Calculated properties

Calculations on monoclinic Ag4Cr5S10 (#12) with r2SCAN+rVV10 yield a formation energy of -0.71 eV per atom.
With r2SCAN+rVV10, we obtain for monoclinic BaBiAlS4 (#14) a density of 4.52 g/cm³ and a cohesive energy of 4.26 eV/atom.
With r2SCAN+rVV10, we obtain for tetragonal LiMnVF6 (#102) a net magnetic moment of 0.00 μB per atom.
Calculations on cubic Lu2OsIr (#225) (non-spin-polarized) with DFT (PBE) yield a volume of 18.8 Å³ per atom.
Calculations on hexagonal CdUF6 (#174) with r2SCAN meta-GGA yield a volume of 14.1 Å³ per atom.
Calculations on monoclinic LiCrVO4 (#10) with r2SCAN+U yield a net magnetic moment of 0.00 μB per atom.
Calculations on D03 TbMg3 with DFT (PBE) yield a density of 3.91 g/cm³, an energy above competing phases of -20 meV/atom and a states at Fermi level of 0.52 per eV per atom.
Calculations on tetragonal Ni5Cu4Be3 (#123) with r2SCAN meta-GGA yield a density of 8.07 g/cm³, an energy above competing phases of 11 meV/atom, a cohesive energy of 4.41 eV/atom and a states at Fermi level of 0.34 per eV per atom.
With HSE06 hybrid DFT, we obtain for trigonal NaCaBiO3 (#144) a calculated band gap of 3.37 eV.
With r2SCAN meta-GGA, we obtain for orthorhombic RbLuCdF6 (#74) a calculated band gap of 4.89 eV.
With a learned potential, on a structure that the potential relaxed and DFT didn't, we obtain for MnVBO4 (Pnma) a volume by a learned potential, on a structure that it relaxed and DFT didn't of 9.74 Å³ per atom, a formation energy by a learned potential, on a structure that it relaxed and DFT didn't of -2.513 eV per atom and an energy above rivals by a learned potential, on a structure that it relaxed and DFT didn't of 16 meV per atom.
Calculations on tetragonal ordered Sn0.25Si0.75S2 (#82) with r2SCAN+rVV10 yield a formation energy of -0.66 eV per atom.
Calculations on tetragonal Na6Ge2O7 (#113) with r2SCAN meta-GGA yield a density of 3.21 g/cm³, an energy above competing phases of 29 meV/atom and a cohesive energy of 4.15 eV/atom.
With r2SCAN+rVV10, we obtain for orthorhombic PbSnSeS (#31) a formation energy of -0.56 eV per atom.
With r2SCAN meta-GGA, we obtain for orthorhombic U2BN (#63) a density of 13.93 g/cm³, an energy above competing phases of 221 meV/atom, a cohesive energy of 6.24 eV/atom and a states at Fermi level of 0.90 per eV per atom.
With r2SCAN meta-GGA, we obtain for triclinic LaMn6GeO12 (#2) a volume of 10.4 Å³ per atom.